Calculated properties

CaAuIn2 (Cmcm, No. 63), (001) surface, 11.3 Å film
functional: PBEsol
density of states within about 0.2 eV of the Fermi level: 0.641 states/eV per atom

VAu3 (P4/nmm, No. 129), (100) surface, 6.2 Å film
functional: HSE06
density of states within about 0.2 eV of the Fermi level: 0.405 states/eV per atom

Hf5RuRh4, (110) film, about 9 Å thick
functional: SOGGA
density of states within about 0.2 eV of the Fermi level: 0.588 states/eV per atom

IrSn4 (P4/nbm), (100) surface, 9.5 Å film
functional: HSEsol
remark: doubtful
density of states within about 0.2 eV of the Fermi level: 0.506 states/eV per atom

TiNiAl2 (Cmcm, No. 63), (001) surface, 12.5 Å film
functional: r2SCAN+rVV10
density of states within about 0.2 eV of the Fermi level: 0.702 states/eV per atom

GdCo2B2 (I4/mmm, No. 139), (100) surface, 8.8 Å film
functional: mBEEF
remark: doubtful
density of states within about 0.2 eV of the Fermi level: 0.420 states/eV per atom
spin polarisation near the Fermi level: -1.92 %
largest spin moment on one atom: 6.983 μB

TiNbVSn (F-43m)
functional: r2SCAN
remark: doubtful
density of states within about 0.2 eV of the Fermi level: 0.165 states/eV per atom
mean Fermi velocity: 2.323 10⁵ m/s
largest spin moment on one atom: 2.115 μB

Nb2VC2, (001)-oriented film, about 11 Å thick (on the ordered crystal's own axes), with Cr for the outermost V
functional: r2SCAN
density of states within about 0.2 eV of the Fermi level: 0.477 states/eV per atom
spin polarisation near the Fermi level: 26.56 %
largest spin moment on one atom: 2.864 μB

MnNi4Ge (C2/m, No. 12), (100) surface, 3.7 Å film
functional: PBEsol
remark: doubtful
density of states within about 0.2 eV of the Fermi level: 0.865 states/eV per atom

ZrNiAuAl (P-3m1), (10-10) surface, 7.4 Å film
functional: HISS+SOC
density of states within about 0.2 eV of the Fermi level: 0.485 states/eV per atom

CrMoCN (P3m1, No. 156), (11-20) surface, 5.6 Å film
functional: LDA
density of states within about 0.2 eV of the Fermi level: 0.649 states/eV per atom

TaRh4Al5 (P4/mmm, No. 123)
functional: r2SCAN+SOC
density of states within about 0.2 eV of the Fermi level: 0.292 states/eV per atom